When In2O3 (Pbcn) is calculated with SCAN (remark: doubtful), the directional harmonic mean hole mass ⟨1/m_h*⟩⁻¹ is 2.056 m0.